Q: What does binary-encounter-Bethe (BEB) theory on Hartree-Fock orbitals with an ωB97M-V threshold give for gaseous NiI (name: nickel monoiodide) (remark: not checked against measurements; its ionization threshold is unsure; Hartree-Fock's electronic state may differ from DFT's)?
A: The Maxwell-averaged electron ionisation rate coefficient ⟨σv⟩ at T$_e$ = 2 eV is 6.1e-16 m³/s, the Maxwell-averaged electron ionisation rate coefficient ⟨σv⟩ at T$_e$ = 3 eV is 4e-15 m³/s, the Maxwell-averaged electron ionisation rate coefficient ⟨σv⟩ at T$_e$ = 5 eV is 2e-14 m³/s and the Maxwell-averaged electron ionisation rate coefficient ⟨σv⟩ at T$_e$ = 10 eV is 8.2e-14 m³/s.

Q: What does r²SCAN+rVV10 give for polar orthorhombic (Pca21) ZrO$_2$ with Ce on 6.25% of the cation sites (film orientation (111), biaxial strain -3%, one Zr$_{30}$Ce$_2$O$_{64}$ SQS, switching path: uniform, via tetragonal)?
A: The average displacement of the anions with respect to the cations is 0.598 Å and the effective charge of an anion over its travel is -1.97 e.

Task: estimate the r²SCAN+rVV10 result for the reaction HCl(g) → HCl(surface, split or whole) on slab of GaN(0001) passivated with OH on ¾ of its uppermost Ga atoms and H$_2$O on the remaining ¼, at an added HCl coverage of 1.0 per nm² (cell area 1.05 nm²) (remark: not checked against measurements; the polar slab has an unscreened field; the starting surface has a lower form).
Answer: mean differential reaction energy over the range from zero to this coverage -1.46 eV

Task: estimate the RPBE on rescaled rev-vdW-DF2 geometries result for Zn substituting for one Si atom at a depth of 0.5 Å in Si-terminated tetragonal MoSi$_2$(112) (remark: the same calculation in rev-vdW-DF2 missed its lab check on pure metals).
Answer: reaction energy ΔE for host + Zn(s) → Zn-substituted host + Si(s) 0.21 eV and segregation energy E$_{seg}$ with respect to the same type of site at a depth of 4.4 Å (negative if this site is favoured) -1.03 eV

Q: What does ωB97M(2)//PBE0-D3(BJ) give for the gas-phase reaction AuMe(PMe3) → AuMe + PMe3 (remark: this method missed its lab check)?
A: The DH_298 (bond dissociation enthalpy) is 198.6 kJ/mol.

Q: What does r²SCAN-D4//ωB97X-D3(BJ) give for the gas-phase dissociative ionization e⁻ + MnO(OH)2 → Mn(OH)2 + O⁺ + 2 e⁻ (remark: not checked against measurements; the double hybrid and the other functionals disagree)?
A: The thermochemical threshold E$_{th}$(0 K) is 17.66 eV.

Q: What does r²SCAN give for Mn at the coincidence-site interface formed by joining Cu(111) to Ti(0001) (ground-state site, 1 solute atom / 0.66 nm², 4:3 surface-cell match, in-plane rotation 30°, strain in Ti -0.6% and -0.6%) (remark: an idealized interface, with no sites tried inside the Ti)?
A: The d$_{min}$(Mn-Cu) at the Mn solute is 2.46 Å, the d$_{min}$(Mn-Ti) at the Mn solute is 2.79 Å, the Hirshfeld spin moment of the Mn solute is 3.65 Bohr magnetons and the Mn solute Voronoi volume is 12.7 Å^3.

Task: estimate the HSE06+rVV10 on r²SCAN+rVV10 geometries result for a single Sn atom on free-standing graphene with a V4 pore formed by removing a C atom together with its three nearest neighbours, 6 rim atoms each capped by one H (remark: not checked against measurements).
Answer: permeation barrier across the sheet, referenced to the landing site 1.53 eV

Q: What does r²SCAN+rVV10 give for WCl$_6$ adsorbate on a clean CoSi$_2$(111) substrate ending in a Si/Co/Si trilayer (not dissociated, surface concentration 0.91E14 cm-2) (remark: at best metastable, as a reacted form is lower in r2SCAN+rVV10)?
A: The slab deformation energy is 0.28 eV, the adsorbate preparation energy is 1.26 eV, the interaction energy of the strained adsorbate and surface in the distortion/interaction analysis is -3.49 eV and the E$_{ads}$,nl (nonlocal dispersion part of the adsorption energy) is -0.57 eV.

Task: estimate the r²SCAN+rVV10 result for CHF$_3$ on hydroxylated monoclinic HfO$_2$(-111) with 2.3 terminal and 2.3 bridging OH per nm² (not dissociated, surface concentration 0.76E14 cm-2).
Answer: shortest bond length between an F atom of the adsorbate and an Hf atom of the surface 2.45 Å, largest adsorption-induced change in C-F bond length 0.047 Å and largest adsorption-induced change in C-H bond length -0.002 Å

Q: What does B2GP-PLYP-D3(BJ)//ωB97X-D3(BJ) give for gaseous NEtMe2 (name: ethyldimethylamine)?
A: The vertical IE is 8.33 eV and the adiabatic IE is 7.57 eV.

Q: What does r²SCAN+rVV10 give for the reaction Si-N + HBr → Si-Br + H-N of one molecule with one Si-N bond in amorphous SiN:H containing 20 at.% hydrogen (modeled as Si$_{44}$N$_{62}$H$_{26}$) (after reaction at a single typical 1.74 Å bond, target Si originally 4-fold coordinated by N, leaving N 3-fold by Si at 116° and 126° to the bond) (remark: the glass is a bond-switching model; the molecule splits at another bond first)?
A: The net Bader charge of the silicon atom under attack is 3.03 e, the partial charge (Bader) on the leaving N is -2.00 e, the Bader effective charge of the Br atom originating from the molecule is -0.69 e and the transferred-H Bader charge is 0.44 e.

Task: estimate the r²SCAN-D4//PBE0-D3(BJ) result for the gas-phase reaction Rh(hfac)(C2H4)2 → Rh(hfac)(C2H4) + C2H4 (hfac: hexafluoroacetylacetonato) (remark: not checked against measurements).
Answer: DH_298 (bond dissociation enthalpy) 191.9 kJ/mol

Task: estimate the r²SCAN+rVV10 result for a gain peak (mostly the bend of OH bonded to Si) in the infrared difference spectrum (after less before, reacting groups only, field normal to the surface, 20 cm-1 line width) of the step O-SiH2I* + H2O → O-SiH2(OH)* + HI (earlier: SiH2I2 binds at O-H and loses I as HI) on α-cristobalite SiO$_2$(101) surface with 4.9 single silanol groups per nm² (simulation cell of 1.6 nm²) (remark: not checked against measurements; the product may have lower forms).
Answer: IR intensity gained per cell (single-line equivalent at equal height) 3.8 km/mol

Task: estimate the rev-vdW-DF2 result for Ru(C2H4)Cp(CO)2 adsorbed on Ru(0001) (remark: this method missed its lab check).
Answer: E$_{form}$ using solid Ru and CH$_4$, H$_2$O and H$_2$ gases as references 7.47 eV

Q: What does HSE06 give for a La vacancy in rhombohedral perovskite LaAlO$_3$ (lowest-energy configuration for each charge state) (remark: not checked against measurements)?
A: The (−/2−) CTL above the VBM is 0.65 eV.

Task: estimate the scalar-relativistic ωB97M-V result for an isolated neutral Ca–Pt atom pair (pair energy minus the sum of the isolated-atom energies, lowest state found) (remark: not checked against measurements; lacks spin-orbit coupling, which matters here).
Answer: V(r = 1 Å) 144.9 eV, V(r = 1.1 Å) 90.18 eV, V(r = 1.2 Å) 56.04 eV, V(r = 1.3 Å) 34.29 eV, V(r = 1.4 Å) 20.41 eV and V(r = 1.5 Å) 11.59 eV

Task: estimate the PBEsol result for a rock-salt MgO supercell with 4 of its 16 Mg atoms replaced by Ca (single SQS, zero stress, space group P1, pseudocubic axes with a ≤ b ≤ c) (remark: not checked against measurements).
Answer: lattice parameter along the a axis 4.361 Å, length of lattice vector b 4.361 Å, cell length c 4.395 Å, volume per formula unit 20.89 Å^3 and largest departure of a unit-cell angle from 90° 0.2 degrees

Q: What does RPBE//rev-vdW-DF2 give for AlHF on the Al-terminated (100) surface of RuAl (remark: the same calculation in rev-vdW-DF2 missed its lab check)?
A: The E$_f$ relative to Al(s) and HF(g) is -1.70 eV.

Q: What does HSE06 give for a Mn interstitial defect in ZnInGaO$_4$ (space group R3m) (remark: a lower state may be missing; the guest may have taken a host atom's site; this method missed its lab check on levels)?
A: The 0–0 transition energy for hole capture starting from charge state +2 is 1.57 eV and the lattice relaxation energy for hole capture by the +2 charge state is 1.97 eV.

Q: What does r²SCAN + T-matrix and Boltzmann transport give for H at the C position in 3C-SiC (charge +3, defect conc. 1E20 cm-3, w/o free-carrier scattering) (remark: this method missed its lab check on dopants that give free carriers; the defect's scattering is probably a little low; rough, as an atom is too loosely held to be harmonic)?
A: The average phonon-defect scattering rate at 2 THz is 1.9 ns⁻¹, the average phonon-defect scattering rate at 3 THz is 18 ns⁻¹, the average phonon-defect scattering rate at 4 THz is 200 ns⁻¹, the average phonon-defect scattering rate at 6 THz is 190 ns⁻¹, the average phonon-defect scattering rate at 8 THz is 110 ns⁻¹ and the average phonon-defect scattering rate at 12 THz is 100 ns⁻¹.

Q: What does LAK on r²SCAN geometries give for an O atom (bonded to 1 In and 2 Ga; 3.79 Å from the defect) at an O vacancy holding one H (charge -1; as H on metal; the missing O was bonded to 1 In and 2 Ga; nearest metals Ga at 1.9 Å, Ga at 2.0 Å, In at 2.2 Å, In at 3.1 Å and Ga at 3.2 Å) in amorphous ternary oxide containing indium and gallium in a mole ratio of 1 to 1 (remark: such values missed their lab check; a learned potential made the glass; it may ionize in a larger cell; metals trap two of the electrons, and in HSE06 such forms are almost never as stable as charge +1)?
A: The ¹⁷O NMR quadrupolar coupling parameter C_Q is 4.41 MHz.

Task: estimate the LAK + Boltzmann transport with a constant relaxation time result for SrPt$_2$ (space group Fd-3m) (crystal structure from r2SCAN) (remark: the same calculation in r2SCAN missed its lab check on Hall coefficients for a constant mean free path; the mean Hall coefficient's sign depends on the scattering that is assumed).
Answer: ordinary Hall coefficient R$_0$ in the weak-field limit at 295 K (negative for electron-like carriers) 1.67 ×10⁻¹⁰ m³/C

Task: estimate the PBE0-D3(BJ) result for the gas-phase reaction Ge(acnac)2 → Ge(acnac) + acnac (acnac: 4-methylamino-3-penten-2-onato) (remark: not checked against measurements).
Answer: DH_298 (bond dissociation enthalpy) 286.6 kJ/mol and entropy of reaction, ΔS$_{rxn}$ (T = 298 K, P = 1 bar) 223 J/(mol K)

Q: What does r²SCAN+rVV10 give for the reaction Si-CH3 + HBr → Si-Br + CH4 of one molecule with one Si-CH3 bond in hydrogenated amorphous silicon carbonitride (a-SiCN:H, 39 at.% H, Si$_{36}$N$_{22}$C$_{28}$H$_{54}$ cell) (at one 1.87 Å bond picked for a low product, with the attacked Si bonded to 2 N and 2 C, and the leaving C to 3 H and 1 Si at angles of 110°, 111° and 113° to the bond, with the molecule beside it, before it reacts) (remark: the glass is a bond-switching model)?
A: The net Bader charge of the silicon atom under attack is 2.93 e, the partial charge (Bader) on the leaving C is -0.71 e, the Bader effective charge of the Br atom originating from the molecule is -0.17 e and the transferred-H Bader charge is 0.16 e.

Task: estimate the HSE06 result for H interstitial near the amorphous ZrO$_2$/amorphous Al$_2$O$_3$ interface (depth of 2.7 Å in amorphous Al$_2$O$_3$ from interface 1, 1 O neighbor(s) in charge state +1, 1 Al neighbor(s) in charge state -1) (remark: one site in one model; this method missed its lab check).
Answer: 1H isotropic hyperfine interaction at the main spin-bearing atom, charge state 0 1211.4 MHz

Q: What does transition-state theory on optB88-vdW//r²SCAN+rVV10 (no better than guessing on published processes) give for the initial uptake of (cyclopentadienyl)tris(dimethylamido)hafnium after the inhibitor butylphosphonic acid (100 Pa; a layer with a one-molecule gap in each cell wherever it stays) on bare Cu(111) versus amorphous SiO2 with 4.1 OH per nm² (precursor at 10 Pa) (remark: r2SCAN+rVV10 missed its lab check on sticking probabilities; first steps on ideal surfaces, not a film's selectivity; one patch of a glass that a learned potential made; the slab has a lower form; this approach missed its lab check on selectivity; uptake on Cu(111) is rough; uptake on SiO2 may be too high)?
A: The log10[uptake rate on Cu(111) / uptake rate on SiO$_2$] at 150 °C is -19.2, the log10[uptake rate on Cu(111) / uptake rate on SiO$_2$] at 250 °C is -16.8 and the log10[uptake rate on Cu(111) / uptake rate on SiO$_2$] at 350 °C is -15.1.

Q: What does rev-vdW-DF2 give for CH$_2$CCH$_2$ on the (111) surface of copper?
A: The closest C(ads)–Cu(surf) contact is 1.97 Å, the max. C-H bond length (adsorbate) is 1.10 Å and the C–C bond length in the adsorbate is 1.43 Å.

Q: What does r²SCAN + spin-orbit coupling give for IrPdB (space group Fdd2) (r2SCAN-relaxed structure, c < a < b)?
A: The ρ₀λ product along a (constant mean free path approximation) is 15.7 ×10⁻¹⁶ Ω m², the resistivity–mean free path product for transport along b, constant-λ approximation is 28.2 ×10⁻¹⁶ Ω m², the product of bulk resistivity and electron mean free path for current along c, with constant mean free path is 15.4 ×10⁻¹⁶ Ω m² and the product of bulk resistivity and electron mean free path ρ$_{0λ}$ (constant λ, conductivity averaged over directions) is 18.3 ×10⁻¹⁶ Ω m².

Q: What does LDA give for a 3-monolayer-thick MoS$_2$ film stacked AbA/BcB/AbA (notation starts at the bottom, capitals mark anions, subject to a perpendicular field D/ε0, positive when directed upward, structure kept fixed) (remark: not checked against measurements)?
A: The clamped-ion out-of-plane polarizability per unit area over ε_0 (derivative of the potential step with respect to the field) is 15.60 Å.

Q: What does r²SCAN+rVV10 give for one Mg atom on a free-standing octahedral (1T) ZrS$_2$ monolayer missing one S atom from the upper face and a nearest S atom from the lower face (TS for passing through the sheet)?
A: The normal distance to the central plane of the 2D layer is 0.19 Å, the QTAIM charge of Mg is 1.49 e, the shortest Mg–S distance d$_{min}$ is 2.45 Å, the shortest Mg–Zr distance d$_{min}$ is 2.89 Å and the deformation energy of the sheet is 1.46 eV.

Q: What does ωB97M-V//r²SCAN+rVV10 give for the reaction [C6H5S]* + HfCl4 → Cl* + [C6H5S]HfCl3 at a full inhibitor layer of benzenethiol (bound by PhSH + NH2* → C6H5S* + NH3; 3.4 per nm²), less one molecule per cell, on amorphous Si$_3$N$_4$ film surface with NH$_2$ and NH site densities of 4.3 and 4.3 nm⁻², respectively (supercell area of 1.16 nm²) (remark: not checked against measurements; an unconfirmed saddle; its edge-sharing tetrahedra may be unusually reactive; one patch of a glass that a learned potential made; the slab has a lower form)?
A: The ΔE‡ relative to the separated reactants is 0.37 eV and the E$_{TS}$ − E$_{IS}$, with the adsorbed state as initial state (IS) is 1.87 eV.